Calculated properties

tetragonal calcium molybdate (I4_1/amd) by r2SCAN → K0 80 GPa; vs expt.: CaMoO4 (I41/a): bulk modulus 80.5 GPa (single crystal, 298 K, Reuss value from single-crystal elastic constants)
Rb3CrCl5 (C2/c) by r2SCAN+U+rVV10 → theoretical density 3.10 g/cm^3, decomposition energy (negative if stable) 55 meV per atom
tetragonal lanthanum aluminum oxide (I4/mcm) by PBE → total magnetic moment per atom 0.0 μB/atom
cubic LaAu (Pm-3m) by PBE → theoretical density 10.27 g/cm^3, decomposition energy (negative if stable) 49 meV per atom, E_coh per atom 4.42 eV/atom, Fermi-level density of states 0.90 per eV per atom
CsRaF3 (R3c) by HSE06 → calculated min. direct gap 7.08 eV
Pd2InGa (P21) by r2SCAN → total magnetic moment per atom 0.0 μB/atom
rhombohedral (CNCl)3(CCl4) (R3) by r2SCAN+rVV10 → total magnetic moment per atom 0.0 μB/atom
orthorhombic CdAlPS (Pmm2) by r2SCANh → V/N 23 Å3/atom
cubic Ba2AcNbO6 (Fm-3m) by r2SCAN → V/N 17 Å3/atom
V2O3F (C2/m) by r2SCAN+U → theoretical density 4.38 g/cm^3; vs expt.: V2O3F (rutile, P42/mnm): density 4.57 g/cm³ (X-ray density, X-ray cell)
monoclinic Hg3VS2F6 (C2/m) by r2SCAN+rVV10 → calculated band-gap energy 0.8 eV
orthorhombic TlScO2 (Pmmn) by r2SCAN → total magnetic moment per atom 0.0 μB/atom
orthorhombic CeRh3Si2 (Imma) by r2SCAN → theoretical density 8.64 g/cm^3, decomposition energy (negative if stable) -41 meV per atom, E_coh per atom 6.04 eV/atom, Fermi-level density of states 0.37 per eV per atom
PdBF5 (Imm2) by r2SCAN → calculated band-gap energy 1.1 eV
D022-TiGa3 (I4/mmm) by r2SCAN → theoretical density 6.91 g/cm^3, decomposition energy (negative if stable) -35 meV per atom, E_coh per atom 3.70 eV/atom, Fermi-level density of states 0.33 per eV per atom
orthorhombic Lu3Ru2Ge3 (Cmcm) by r2SCAN → formation energy from the elements -0.8 eV/atom